1. Cu3SnP7 (copper tin phosphide) [P2_1/m]: HSE06 hybrid DFT lattice thermal conductivity along a at 300 K by the Boltzmann equation in HSE06 2.99 W/(m K), lattice thermal conductivity along b at 300 K by the Boltzmann equation in HSE06 2.88 W/(m K), lattice thermal conductivity along c at 300 K by the Boltzmann equation in HSE06 3.09 W/(m K), free path beyond which half of the heat is carried at 300 K by the Boltzmann equation in HSE06 48.7 nm, mean lattice thermal conductivity with one isotope of each element at 300 K by the Boltzmann equation in HSE06 3.17 W/(m K), share of the heat-carrying phonons' scattering that is by four-phonon collisions at 300 K by the Boltzmann equation in HSE06 10.1 %
2. ZnBe3Te4 (zinc beryllium telluride) [P-43m]: HSE06 hybrid DFT lattice thermal conductivity along a at 300 K by the Boltzmann equation in HSE06 25.61 W/(m K), lattice thermal conductivity along b at 300 K by the Boltzmann equation in HSE06 25.61 W/(m K), lattice thermal conductivity along c at 300 K by the Boltzmann equation in HSE06 25.61 W/(m K), free path beyond which half of the heat is carried at 300 K by the Boltzmann equation in HSE06 161.7 nm, mean lattice thermal conductivity with one isotope of each element at 300 K by the Boltzmann equation in HSE06 29.06 W/(m K), share of the heat-carrying phonons' scattering that is by four-phonon collisions at 300 K by the Boltzmann equation in HSE06 8.2 %
3. MgZn4Te5 (magnesium zinc telluride) [P3m1]: HSE06 hybrid DFT lattice thermal conductivity along a at 300 K by the Boltzmann equation in HSE06 11.60 W/(m K), lattice thermal conductivity along b at 300 K by the Boltzmann equation in HSE06 11.60 W/(m K), lattice thermal conductivity along c at 300 K by the Boltzmann equation in HSE06 7.40 W/(m K), free path beyond which half of the heat is carried at 300 K by the Boltzmann equation in HSE06 246.0 nm, mean lattice thermal conductivity with one isotope of each element at 300 K by the Boltzmann equation in HSE06 10.56 W/(m K), share of the heat-carrying phonons' scattering that is by four-phonon collisions at 300 K by the Boltzmann equation in HSE06 16.0 %
4. V2O3F3 [P1]: HSE06 hybrid DFT (remark: without scattering by spins) lattice thermal conductivity along a at 300 K by the Boltzmann equation in HSE06 4.32 W/(m K), lattice thermal conductivity along b at 300 K by the Boltzmann equation in HSE06 4.41 W/(m K), lattice thermal conductivity along c at 300 K by the Boltzmann equation in HSE06 4.30 W/(m K), mean lattice thermal conductivity with one isotope of each element at 300 K by the Boltzmann equation in HSE06 4.73 W/(m K), lattice thermal conductivity in its best direction at 300 K by the Boltzmann equation in HSE06 5.58 W/(m K)
5. Li2Mg3Si2 [R3m]: HSE06 hybrid DFT lattice thermal conductivity along a at 300 K by the Boltzmann equation in HSE06 3.12 W/(m K), lattice thermal conductivity along b at 300 K by the Boltzmann equation in HSE06 3.12 W/(m K), lattice thermal conductivity along c at 300 K by the Boltzmann equation in HSE06 3.41 W/(m K), free path beyond which half of the heat is carried at 300 K by the Boltzmann equation in HSE06 23.5 nm, mean lattice thermal conductivity with one isotope of each element at 300 K by the Boltzmann equation in HSE06 3.25 W/(m K), share of the heat-carrying phonons' scattering that is by four-phonon collisions at 300 K by the Boltzmann equation in HSE06 8.7 %
6. SnVO4 (tin vanadium oxide) [Cmmm]: HSE06 hybrid DFT (remark: without scattering by spins) lattice thermal conductivity along a at 300 K by the Boltzmann equation in HSE06 18.37 W/(m K), lattice thermal conductivity along b at 300 K by the Boltzmann equation in HSE06 12.94 W/(m K), lattice thermal conductivity along c at 300 K by the Boltzmann equation in HSE06 24.07 W/(m K), mean lattice thermal conductivity with one isotope of each element at 300 K by the Boltzmann equation in HSE06 18.74 W/(m K), lattice thermal conductivity in its best direction at 300 K by the Boltzmann equation in HSE06 24.07 W/(m K)
7. MnInO3 [P63cm]: HSE06 hybrid DFT (remark: without scattering by spins) lattice thermal conductivity along a at 300 K by the Boltzmann equation in HSE06 4.55 W/(m K), lattice thermal conductivity along b at 300 K by the Boltzmann equation in HSE06 4.55 W/(m K), lattice thermal conductivity along c at 300 K by the Boltzmann equation in HSE06 6.55 W/(m K), mean lattice thermal conductivity with one isotope of each element at 300 K by the Boltzmann equation in HSE06 5.23 W/(m K), lattice thermal conductivity in its best direction at 300 K by the Boltzmann equation in HSE06 6.55 W/(m K)
8. PrGaO3 [R-3c]: HSE06 hybrid DFT lattice thermal conductivity along a at 300 K by the Boltzmann equation in HSE06 2.82 W/(m K), lattice thermal conductivity along b at 300 K by the Boltzmann equation in HSE06 2.82 W/(m K), lattice thermal conductivity along c at 300 K by the Boltzmann equation in HSE06 2.90 W/(m K), free path beyond which half of the heat is carried at 300 K by the Boltzmann equation in HSE06 1.9 nm, mean lattice thermal conductivity with one isotope of each element at 300 K by the Boltzmann equation in HSE06 2.86 W/(m K), share of the heat-carrying phonons' scattering that is by four-phonon collisions at 300 K by the Boltzmann equation in HSE06 20.9 %